DFT results

Task: estimate the LDA result for Mg2GaSbN4 [Pmn21] (remark: doubtful).
Answer: direction-averaged hole mass mh (harmonic mean) 0.578 mₑ